Computed values

With r2SCAN+rVV10, we obtain for TaW3S8 (space group P-6m2, no. 187) a formation energy of -1.0 eV/atom.
Calculations on Mn2Fe3Ni2 (space group I4mm, no. 107) (-1% biaxial strain in the (110) plane) with r2SCAN meta-GGA (remark: doubtful) yield a net magnetization of 1.3 Bohr magnetons per atom.
With r2SCAN meta-GGA, we obtain for CePtPO (space group P4/nmm, no. 129) a N(E) within ~0.2 eV of EF of 1.195 states/eV per atom.
Calculations on ordered LuW0.5Mo0.5 (space group P4mm, no. 99) with MACE-MPA-0 (machine-learned potential) (remark: without LO-TO splitting) yield an ω_max(Γ) of 156 1/cm.
Calculations on MgInMnCl6 (space group P312) with r2SCAN meta-GGA yield a N(E) within ~0.2 eV of EF of 0.119 states/eV per atom, a near-EF spin polarization of -44.16 % and a largest on-site spin moment of 4.457 Bohr magnetons.
Calculations on CsAgGeF6 (space group P312, no. 149) with PBEsol+D3 yield a formation energy of -2.5 eV/atom.
With r2SCAN+D4, we obtain for MgZnSiAl2 (space group I4mm, no. 107) (+2% uniaxial strain along [110]) a N(E) within ~0.2 eV of EF of 0.295 states/eV per atom, a strain energy Es of 1.456 meV per atom and a stress along the uniaxial loading direction (positive for tension) of 1.409 GPa.
With optB88-vdW, we obtain for Pd2AuSn (space group P4/mmm) a min. optical phonon freq. at Γ (imag. as negative) of 58.91 1/cm.
Calculations on Ge3Si2C (space group P3m1, no. 156) with rSCAN yield a calculated band gap of 0.0 eV.
Calculations on HfNb2Pd15Si3 (space group Cmmm) (+1.6% uniaxial strain along [010], other dimensions held) with DFT (PBEsol) yield a N(E) within ~0.4 eV of EF of 0.630 states/eV per atom, a strain energy Es of 3.464 meV per atom and a stress along the uniaxial loading direction (positive for tension) of 4.526 GPa.
Calculations on HgGaC4N4S4 (space group I-4, no. 82) with WC yield a N(E) within ~0.4 eV of EF of 0.194 states/eV per atom.
With DFT (PBEsol), we obtain for CrBi4Te7 (space group C2/m, no. 12) (-1.6% biaxial strain in the (010) plane) a volume per atom of 31 Å³ per atom.
Calculations on Cu3Pb (space group R-3m, no. 166) with PET-OMat-S (machine-learned potential) yield an isotropic shear modulus μ (Hill approximation) of 18.74 GPa, a Young's modulus (Voigt–Reuss–Hill average) of 52.52 GPa, an energy per atom referenced to the Pmmn structure of -37.18 meV per atom, a polycrystalline Poisson's ratio ν (Hill average) of 0.402, a longitudinal acoustic velocity (polycrystalline average) of 3.313 km s⁻¹ and a transverse sound velocity vt of the polycrystalline aggregate of 1.343 km s⁻¹.
Calculations on NiBr2 (space group Pa-3, no. 205) with HSE06 hybrid DFT (remark: not the ground state; doubtful) yield a N(E) within ~0.4 eV of EF of 0.661 states/eV per atom.
With PET-MAD-S 1.6 (machine-learned potential), we obtain for SrIn3 (space group Pm-3m, no. 221) a formation energy of -0.4 eV/atom.
With HSE06 hybrid DFT, we obtain for KFeAlH6 (space group P312, no. 149) a conduction-band effective mass of 1.49 m0.